Calculations on a C atom (in a molecule with no bond to the surface; bonded to 3 H and N; one of 4 alike) of intact adsorbed Zr(NEtMe)4 on SiO2 (amorphous, Si-CH3 coverage 4.1 nm⁻²) (areal coverage of 0.69 per square nanometer) with HSE06 ΔSCF on r2SCAN+rVV10 geometries (remark: not checked against measurements; one small patch, and a learned potential made the glass) yield a core-level C 1s binding-energy shift (relative to C bonded to 3 H and N in gaseous Zr(NEtMe)4, a mean over 4 such atoms) of -0.71 eV.
Calculations on the reaction HBr(g) → HBr(surface, split or whole) on restructured clean m-HfO2(001) after adsorption of 11.4 HBr molecules per nm² (A = 1.05 nm² per surface cell) with rev-vdW-DF2//r2SCAN+rVV10 (remark: not checked against measurements; a rebuilt layer, which a real surface needn't reach) yield a mean reaction energy (from zero up to this coverage) of -1.08 eV and a mean reaction energy (from 8.5 per nm² up to this coverage) of -0.53 eV.
Calculations on an ordered monolayer of the thiol C8H18S (R-SH → RS* + H*, R = octyl, H* on a surface anion) on clean monoclinic ZrO2(001) (2.48 molecules per square nanometre, with 2 in the computational cell) with optB88-vdW on rev-vdW-DF2 geometries (remark: not checked against measurements; the surface may rebuild to a lower form; includes a rearrangement of the surface) yield a reaction energy per molecule (from the uncoated surface and the gas, negative if favourable) of -2.26 eV.
With binary-encounter-Bethe (BEB) theory on G0W0 levels//ωB97X-D3(BJ), we obtain for gaseous SbO (name: antimony monoxide) (remark: not checked against measurements) an electron energy at the peak of the ionization cross section of 66 eV.
Calculations on Al(N(CH3)2)3 adsorbed on Al/Ni-terminated NiAl(110) precovered with 3.7 PF3 per nm² (lateral cell area: 1.64 nm²) with rev-vdW-DF2 (remark: the layer rearranges into a higher form than its reference, and a lower one may exist) yield a net Bader charge on the adsorbate of -0.11 e, a work function change on adsorption of -0.56 eV and a highest harmonic wavenumber of the adsorbate of 3080 cm-1.
Calculations on substitutional tungsten (WSi) in Si (charge -1, spin 1/2, about D2d symmetry, nucleus: Si with 3 Si at 2.35 to 2.36 Å and 1 W at 2.41 Å, 2.41 Å from the atom with the most spin, mean of 4 alike) with HSE06 yield a net spin on the atom (in its Voronoi cell) of 0.013 electrons, a net s spin on the atom (in its PAW sphere) of -0.005 electrons, a net p spin on the atom (in its PAW sphere) of -0.013 electrons and a net d spin on the atom (in its PAW sphere) of 0.007 electrons.
With detailed balance with unit sticking on optB88-vdW//rev-vdW-DF2, we obtain for cyclo[CH2CH2CH2CH2CH2]* on Ir(100) (remark: the same calculation in rev-vdW-DF2 missed its lab check on binding energies) a log10 of the desorption rate constant in s⁻¹ (200 °C) of 8.0, a log10 of the desorption rate constant in s⁻¹ (300 °C) of 9.4 and a log10 of the desorption rate constant in s⁻¹ (400 °C) of 10.4.
With HSE06 on r2SCAN geometries, we obtain for Pmc21 MgZnO2 doped with 1.3×10^21 cm^-3 Sb on Zn sites (6.25% substitution) (chemically ordered alloy, neutral supercell dopants, host r2SCAN lattice constants, m site symmetry, SOC neglected) (remark: this method missed its lab check; another form is close in energy, and other methods may prefer it; the Fermi level is uncertain) a Fermi level above the valence band edge of 4.793 eV and a rise of the absorption edge of 0.964 eV.
With harmonic transition-state theory on r2SCAN+rVV10//rev-vdW-DF2, we obtain for the reaction MoCp(CO)2(NO)* → MoCp(CO)(NO)* + CO* on Mo(321) precovered with 10.8 H per nm² (lateral cell area: 1.67 nm²) (remark: the same calculation in rev-vdW-DF2 missed its lab check on clean surfaces' barriers; may be too fast, as any rise to the separated fragments isn't counted) a log10 of the reaction probability per collision from the gas (300 °C, if the layer doesn't block it) of 0.0.
Calculations on the recoil ejection of S from the surface of initially bare Cu(110), then modified (added S: 2.8 per nm²) (kick along the outward normal to the S atom, which has 5 S-Cu bonds to the surface and is outermost, 0.72 nm² cell at 0 K) with r2SCAN molecular dynamics (remark: this method missed its lab check on differences between elements' cohesive energies; from the kinematics of one elastic head-on hit from behind, so not a sputtering threshold) yield a minimum He ion energy to give the threshold recoil of 13.8 eV, a minimum Ne ion energy to give the threshold recoil of 5.75 eV, a minimum Ar ion energy to give the threshold recoil of 5.51 eV, a minimum Kr ion energy to give the threshold recoil of 6.81 eV, a minimum Xe ion energy to give the threshold recoil of 8.63 eV and a minimum electron energy to give the threshold recoil of 74.2 keV.
With binary-encounter-Bethe (BEB) theory on G0W0 levels//ωB97X-D3(BJ), we obtain for gaseous CH3CF2CH3 (name: 2,2-difluoropropane) (remark: not checked against measurements) a total electron-impact ionization cross section at 200 eV of 8.35 Å², a total electron-impact ionization cross section at 500 eV of 5.21 Å² and a total electron-impact ionization cross section at 1000 eV of 3.24 Å².
Calculations on the yttrium-yttrium pair (YZr–YZr) in ZrSiO4 (I41/amd) (charge -1, spin 1/2, about Cs symmetry, nucleus: O with 1 Si at 1.62 Å, 1 Zr at 2.11 Å and 1 Y at 2.39 Å, 2.85 Å from the atom with the most spin, mean of 2 alike) with PBEsol on HSE06 geometries yield an isotropic ¹⁷O hyperfine coupling a of -2.12 MHz, an axial ¹⁷O hyperfine coupling b (A∥ = a + 2b) of -6.97 MHz, a quadrupole coupling eQVzz/h of ¹⁷O of -2.82 MHz and a net spin on the atom (in its Voronoi cell) of 0.044 electrons.
Calculations on the carbon-gallium pair (CO–GaIn) in bixbyite In2O3 (charge +3, spin 1/2, on the In site with 6 O at a mean 2.19 Å, about C1 symmetry, nucleus: In with 5 O at 2.09 to 2.20 Å, with the most spin) with DD-PBE0 on HSE06 geometries (remark: probably depends on the cell's size; the isotropic part lacks core polarization) yield an isotropic ¹¹⁵In hyperfine coupling a of 797 MHz and an axial ¹¹⁵In hyperfine coupling b (A∥ = a + 2b) of 12.7 MHz.
Calculations on aqueous-phase scission of the titanium–oxygen bond in TiF3-OTi(OH)3 (a molecular model for TiO2) by HCl (with 3 extra waters treated explicitly, 1 mol L⁻¹ preassembled etchant, metal first coordinates the incoming group) with ωB97M-V/SMD//B3LYP-D4 (remark: this method missed its lab check; a structure keeps a stray imaginary mode; includes the metal's uptake of water; the metal may hold too few waters; forms with a further bridge, which can be much lower, were left out) yield an electronic energy of the second intermediate relative to the separated reactants (with the bond whole and a new group other than water on the metal) of -111.8 kJ/mol.
Calculations on Mg replacing Hf near the interface of an amorphous HfO2 layer on amorphous InGaZn4O7 (5-coordinated site (all O) in amorphous HfO2, 0.7 Å away from interface 1) with HSE06 (remark: one site in one model; a metastable level; involves a charge at which the stack's own anions bond to each other; this method missed its lab check; includes rebonding) yield a vertical level above valence band of amorphous InGaZn4O7 (charge -1 to 0) of 0.22 eV, a relaxation energy after the vertical transition (charge -1 to 0) of 1.67 eV and a mass-weighted displacement ΔQ between the charge states (0/-1) of 7.7 amu^½ Å.
Calculations on gaseous CuCl(vtms) (name: chloro(vinyltrimethylsilane)copper) with G0W0@ωB97X-D3(BJ)//ωB97X-D3(BJ) (remark: not checked against measurements) yield a binding energy of occupied level 1 (counted from the highest, with levels of like energy grouped) of 9.4 eV, a binding energy of occupied level 2 (counted from the highest, with levels of like energy grouped) of 9.5 eV, a binding energy of occupied level 3 (counted from the highest, with levels of like energy grouped) of 9.5 eV, a binding energy of occupied level 4 (counted from the highest, with levels of like energy grouped) of 10.5 eV, a binding energy of occupied level 5 (counted from the highest, with levels of like energy grouped) of 10.7 eV and a binding energy of occupied level 6 (counted from the highest, with levels of like energy grouped) of 10.8 eV.
Calculations on a parallel bilayer of WSi2N4 in AbBcBbA BcCaCcB stacking (at +4% biaxial strain, sites lettered from the bottom, anions in capitals) with HSE06-D3(BJ) on r2SCAN+rVV10 geometries (remark: not checked against measurements) yield an electrostatic potential step (vacuum above minus below) of 199.4 mV.
With PBE0-D3(BJ)//ωB97X-D3(BJ), we obtain for the reactant complex of the gas-phase insertion SiH(N(CH3)2)3 + SiCl2 → CH3N(CH3)Si(N(CH3)2)(SiHCl2)N(CH3)CH3 (spin-zero state) (remark: not checked against measurements) an enthalpy at 298 K relative to the separated reactants of -89.9 kJ/mol.
Calculations on a substitutional phosphorus impurity at the zinc site (PZn) in ordered Mg0.25Zn0.75Se (P-43m) (atomically ordered alloy) with HSE06 yield an emission width at 300 K (hole capture at charge 0) of 0.54 eV.
With r2SCAN+rVV10, we obtain for the band of the bend of NH bonded to three Al (the 3rd highest in wavenumber of 3 such; 2 modes per cell) at the reacting site after the step O-H* + MoO2Cl2 → O-MoO2Cl* + HCl on AlN(10-10) with 1 ML OH atop surface Al and 1 ML H atop surface N (one per site) (A_cell = 0.9 nm²) (remark: the product may have lower forms) a share of the named motion in the band of 54 %.
With DD-PBE0 on HSE06 geometries, we obtain for manganese at an interstitial site (Mn_i) in zinc-blende Si0.5Ge0.5 (F-43m) (an ordered alloy, charge 0, spin 3/2, about C3v symmetry, nucleus: Si with 4 Ge at 2.40 Å, 4.59 Å from the atom with the most spin, mean of 6 alike) (remark: the ground state is unsure; the isotropic part lacks core polarization) an isotropic ²⁹Si hyperfine coupling a of 1.08 MHz and an axial ²⁹Si hyperfine coupling b (A∥ = a + 2b) of -0.28 MHz.
Calculations on a Zn atom (bonded to 4 O at 1.98 to 2.23 Å) in amorphous oxide of Ga and Zn in the atomic ratio 2:1 (melt-quench model no. 7, without defects) with LAK on r2SCAN geometries (remark: such values missed their lab check; a learned potential made the glass) yield a quadrupole coupling C_Q of ⁶⁷Zn of 22.9 MHz.
With LC-ωPBE-D3(BJ)/SMD//B3LYP-D4, we obtain for the aqueous-phase oxidation of Si(OH)3-SiH2F (a model cluster for silicon) by HO2⁻ at the Si-Si bond (stepwise oxidative pathway, 1 M etchant, 3 added explicit waters) (remark: this method missed its lab check) a Gibbs energy barrier at 25 °C (largest rise from the reactants or any minimum reached first) of 49.5 kJ/mol and a log10 of the Eyring rate per bond in s⁻¹ (25 °C, 1 mol/L of etchant) of 4.1.
Calculations on gaseous Pt(MeCp)HMe2 (name: hydridodimethyl(methylcyclopentadienyl)platinum) with ωB97X-D3(BJ) yield a Hirshfeld charge on the Pt atom of 0.41 e, a Hirshfeld charge on the methylcyclopentadienyl ligand of -0.09 e, a Hirshfeld charge on the lone H on the central Pt of -0.05 e and a Hirshfeld charge on each methyl ligand of -0.14 e.